DFT results

At the r2SCAN level, BiMg$_2$ZrO$_6$ [R3, #146] shows a magnetisation of 0.097 T. At the r2SCAN+U level, Na$_4$ZnMnO$_6$ [C2, #5] shows a magnetisation of 0.45 T.